Computed values

We ran DFT-HSE06 on the ($\mathrm{Sn_{Si}}$ + $\mathrm{H_{i}}$) complex in alpha-quartz silicon(IV) oxide (No. 154) (most stable geometry for each charge state) (remark: depends on the cell's size; not checked against measurements) and found that its change in formation energy at a hydrostatic volume change of -1.5% (charge -1, Fermi level at the valence band top) is 143 meV, its change in formation energy at a hydrostatic volume change of +1.5% (charge -1, Fermi level at the valence band top) is -141 meV, its change in formation energy at -2% biaxial strain in the (001) plane (charge -1, Fermi level at the valence band top) is 331 meV, its change in formation energy at +2% biaxial strain in the (001) plane (charge -1, Fermi level at the valence band top) is -335 meV, its change in formation energy at -1% strain under uniaxial stress along [100] in the most favourable orientation (charge -1, Fermi level at the valence band top) is 42 meV and its change in formation energy at +1% strain under uniaxial stress along [100] in the most favourable orientation (charge -1, Fermi level at the valence band top) is -104 meV.